First-principles data

When Bi2Re2O9 (space group Pbcn) is calculated with DFT-r2SCAN, the density is 9.08 g/cm³, the energy above competing phases is -2 meV/atom, the cohesive energy is 5.10 eV/atom and the states at Fermi level is 0.16 per eV per atom.

When GeSi2O6 (space group C2/c) is calculated with r²SCAN+rVV10, the density is 3.09 g/cm³, the energy above competing phases is 63 meV/atom and the cohesive energy is 6.03 eV/atom.